Simulation summary

When Rh<sub>4</sub>Ta<sub>3</sub>Sc (space group P4/mmm) is calculated with DFT (PBE), the net magnetic moment μ is 0.00 μB/atom. When Mn<sub>2</sub>OS (space group Pmc2<sub>1</sub>) is calculated with DFT (PBE), the net magnetic moment μ is 0.00 μB/atom. When TcCuAc<sub>2</sub>O<sub>6</sub> (space group P2<sub>1</sub>/c) is calculated with r2SCAN+rVV10, the net magnetic moment μ is 0.00 μB/atom. We ran DFT (r2SCAN) on Tl<sub>2</sub>OsFeSc<sub>4</sub> (space group P4/mmm) and found that its net magnetic moment μ is 0.13 μB/atom. When InRh<sub>2</sub>Er (space group Fm-3m) is calculated with DFT (PBE) (remark: 4f moments left out), the net magnetic moment μ is 0.00 μB/atom. We ran DFT (r2SCAN) on ZnNi<sub>2</sub>La<sub>2</sub> (space group Immm) and found that its net magnetic moment μ is 0.00 μB/atom. We ran r2SCAN+U on Ag1 F5 Mn1 (space group C2/c) and found that its net magnetic moment μ is 0.43 μB/atom. We ran DFT (r2SCAN) on Y8Pt7As5 (space group P4/mmm) and found that its net magnetic moment μ is 0.00 μB/atom. When Al<sub>4</sub>IrTbSi<sub>2</sub> (space group P4/mmm) is calculated with DFT (PBE) (remark: 4f moments left out), the net magnetic moment μ is 0.00 μB/atom. When ReHfSr<sub>2</sub>O<sub>6</sub> (space group P2<sub>1</sub>/c) is calculated with DFT (r2SCAN), the net magnetic moment μ is 0.20 μB/atom. We ran r2SCAN+rVV10 on ReTcO5Cl (space group P4/nmm) and found that its net magnetic moment μ is 0.00 μB/atom. When ThBaO<sub>3</sub> (space group Cmcm) is calculated with DFT (r2SCAN), the net magnetic moment μ is 0.00 μB/atom. When Co<sub>2</sub>ZnSe<sub>4</sub> (space group Fd-3m) is calculated with DFT (r2SCAN), the net magnetic moment μ is 0.00 μB/atom. We ran DFT (r2SCAN) on AgAsI2F6 (space group P2/m) and found that its net magnetic moment μ is 0.00 μB/atom. When Mn<sub>3</sub>P<sub>2</sub> (space group P4<sub>2</sub>/nmc) is calculated with DFT (r2SCAN), the net magnetic moment μ is 0.00 μB/atom. When Sc<sub>4</sub>Lu<sub>3</sub>TlO<sub>12</sub> (space group Pm) is calculated with hybrid DFT (HSE06), the net magnetic moment μ is 0.00 μB/atom.